DFT results

Compound; Symmetry; Method; C44 [GPa]; Poisson's ratio (Voigt–Reuss–Hill average); Empirical-model Hv [GPa]; Polycrystalline longitudinal sound velocity [km s⁻¹]; Transverse wave speed cT in a polycrystalline solid [km s⁻¹]; Debye temperature derived from elastic moduli [K]
In₃Al₂P₄As; No. 160; PET-MAD-S 1.6 (machine-learned potential); 30.12; 0.282; 5.245; 5.271; 2.905; 333.7